| Formula | System | Theory | C–B Mayer BO (additional inter-reactant bond) | Hirshfeld group charge Q of the atoms originating from the first reactant [e] |
|---|---|---|---|---|
| precursor complex in the gas-phase ligand metathesis of Ta(CH3)3Cl2 with BH3 giving TaH(CH3)3Cl and BH2Cl | 2S+1 = 1 | ωB97X-D3(BJ) | 0.99 | 0.10 |